O at the Σ5 (210)[001] symmetric tilt grain boundary in bcc W (most stable interstitial site, one solute atom per 0.90 nm²) was studied in r2SCAN meta-GGA (remark: this method missed its lab check), where its segregation energy with respect to the interstitial solute in bulk W (negative if bound) equals -3.41 eV.